Simulation summary

(100) Ru₂CuAl₆ surface in C2/m, 8.4 Å slab
functional: PBEsol
computed band gap E_g: 0.00 eV